Calculated properties

As2CaMn2 (P-3m1), (0001) in-plane biaxial strain of -2% by PBEsol (remark: doubtful) -> D(E) averaged from about 0.2 eV below to about 0.2 eV above E_F 0.382 states/eV per atom
N4Ta2WZr (Cmmm), at 3 GPa by MACE-MPA-0 (machine-learned potential) (remark: doubtful: it relaxed to a cell whose proportions differ from the given one's by over 8%) -> volume 11 Å^3/atom
GeMgO2 (P4mm), at 1.5 GPa by rev-vdW-DF2 -> computed minimum vertical band gap 1.621 eV
tetragonal zircon bismuth vanadium tetraoxide (I41/amd), at 9 GPa by PBEsol -> lowest q = 0 optical phonon frequency ν_opt (minus sign if imaginary) -76.40 cm^-1, one-third of the trace of the high-frequency dielectric tensor 6.091, n_avg (long-wavelength limit, mean over directions) 2.468, linear birefringence (e-ray index minus o-ray index) 0.380; vs experiment: BiVO4 (phase not stated) at ambient pressure: refractive index = 2.45 (single crystal, at 670 nm, mean refractive index)
C2TaTi (R-3m) by PBE -> D(E) averaged from about 0.2 eV below to about 0.2 eV above E_F 0.302 states/eV per atom, mean magnitude of the group velocity on the Fermi surface 6.634 10⁵ m/s
GST-124, 2D form by WC (remark: doubtful) -> CBM depth below vacuum 4.6 eV
ordered Zr0.5Ti0.5O2 (P21/m), at 3 GPa by GLLB-SC (remark: doubtful: the cell's symmetry or starting geometry may have kept it from a lower structure) -> directionally averaged hole effective mass (harmonic mean) 3.088 m_e
MoN4Nb2Ti (P3m1), (11-20) in-plane biaxial strain of -1% by r2SCAN -> (11-20) out-of-plane strain 0.734 %